Calculated properties

| compound | symmetry | case | theory | remark | result |
|---|---|---|---|---|---|
| Cd4SnSe5 | I4/mmm | +2% [110] uniaxial strain, lateral dimensions fixed | MS1 | - | average DOS within approximately ±0.2 eV of the Fermi level 0.151 states/eV per atom |
| W3Se4Te2 | P-3m1 | constrained to the Zr3Se4Te2 lattice | r²SCAN-L | - | average DOS within approximately ±0.2 eV of the Fermi level 0.603 states/eV per atom |
| Ta4CuGa | I422 | - | HSE | - | average DOS within approximately ±0.2 eV of the Fermi level 0.417 states/eV per atom |
| LaZnAl | Imma | - | r²SCAN | - | average DOS within approximately ±0.2 eV of the Fermi level 0.544 states/eV per atom; isotropically averaged Drude plasma energy 4.675 eV; (ρλ)_avg over directions 13.91 10⁻¹⁶ Ω m² |
| NiAl7 | Fm-3m | constrained to the TiAl7 lattice | r²SCAN | doubtful: the k-mesh, or the interpolation on it, may be too coarse | average DOS within approximately ±0.2 eV of the Fermi level 0.471 states/eV per atom |
| CaCo2Si2 | I4/mmm | uniaxial [110] strain of +3% | r²SCAN | - | average DOS within approximately ±0.2 eV of the Fermi level 0.417 states/eV per atom; strain energy 9.830 meV atom⁻¹; axial stress under uniaxial loading (tensile positive) 6.893 GPa |
| V6PtCd | Pm-3 | constrained to the V6PtIn lattice | r²SCAN+D3(BJ) | doubtful: the average over energy may be far from the value at the Fermi level itself, and can even change the other way | average DOS within approximately ±0.2 eV of the Fermi level 1.251 states/eV per atom |
| Sr2IrAgC | P4/mmm | - | r²SCAN+SOC | - | average DOS within approximately ±0.2 eV of the Fermi level 0.327 states/eV per atom |
| Y2RuNiZn | Imm2 | under biaxial strain of -1% in the (001) plane | r²SCAN+rVV10 | - | average DOS within approximately ±0.2 eV of the Fermi level 0.593 states/eV per atom; strain energy 1.691 meV atom⁻¹; average of the two in-plane principal stresses (tension taken as positive) -1.597 GPa |
| Ti2Cu2Si2AsP | P4mm | - | LDA | - | average DOS within approximately ±0.2 eV of the Fermi level 0.289 states/eV per atom |
| MnPd7 | Fm-3m | - | GGA-PBEsol | not the ground state; doubtful: two programs disagree under PBEsol | average DOS within approximately ±0.2 eV of the Fermi level 1.317 states/eV per atom; spin polarization near the Fermi level -9.98 %; largest local magnetic moment (spin contribution) 4.078 μ_B |
| alpha-VIr | Cmmm | uniaxial [010] strain of +1.2% | SG4 | - | average DOS within approximately ±0.2 eV of the Fermi level 0.700 states/eV per atom; mean Fermi velocity ⟨vF⟩ 2.632 10⁵ m/s; strain energy 1.575 meV atom⁻¹; axial stress under uniaxial loading (tensile positive) 3.283 GPa |
| Y2IrIn | P4/mmm | - | r²SCAN+rVV10+SOC | - | average DOS within approximately ±0.2 eV of the Fermi level 0.547 states/eV per atom |
| β-Ca | - | - | r²SCAN | - | average DOS within approximately ±0.2 eV of the Fermi level 1.467 states/eV per atom; mean Fermi velocity ⟨vF⟩ 4.166 10⁵ m/s; energy relative to fcc 12.76 meV atom⁻¹ |
| Hf2AlC MAX phase | P6_3/mmc | - | HSE03 | - | average DOS within approximately ±0.2 eV of the Fermi level 0.244 states/eV per atom |
| ScMoV4 | F-43m | constrained to the ScMoCr4 lattice | OFR2 | - | average DOS within approximately ±0.2 eV of the Fermi level 1.656 states/eV per atom |
| HfTa2AlC4 | Pmmm | - | LAK | - | average DOS within approximately ±0.2 eV of the Fermi level 0.175 states/eV per atom |
| ReNb2S2Se4 | P3m1 | - | LDA | - | average DOS within approximately ±0.2 eV of the Fermi level 0.750 states/eV per atom; largest local magnetic moment (spin contribution) 0.000 μ_B |
| CaCdGe | P4/nmm | - | AM05 | - | average DOS within approximately ±0.2 eV of the Fermi level 0.219 states/eV per atom |
| InAl2PAs2 | Immm | - | HSE | - | average DOS within approximately ±0.2 eV of the Fermi level 0.306 states/eV per atom; Hill shear modulus 46.29 GPa; modulus of elasticity (Hill average) 118.8 GPa; ν_VRH 0.283; aggregate compressional wave velocity VP 5.466 km/s; S-wave velocity of the polycrystalline material 3.006 km/s |
| Hf2Co | I4/mcm | - | LDA | - | average DOS within approximately ±0.2 eV of the Fermi level 1.057 states/eV per atom |
| Ca2Cu2AsSb | P-6m2 | +2.4% biaxial strain in the (10-10) plane | optB86b-vdW | - | average DOS within approximately ±0.2 eV of the Fermi level 0.192 states/eV per atom |
| Nb2PbC | P6_3/mmc | - | r²SCAN | - | average DOS within approximately ±0.2 eV of the Fermi level 0.429 states/eV per atom |
| BaAgZn2Ga | Imm2 | pressure: 4 GPa | WC | - | average DOS within approximately ±0.2 eV of the Fermi level 0.490 states/eV per atom |